{"formula": "hexagonal close-packed titanium", "case": "pressurized to 9 GPa", "xc": "r2SCAN", "remark": "without LO-TO splitting", "highest-frequency Γ mode without LO–TO splitting [cm⁻¹]": 212}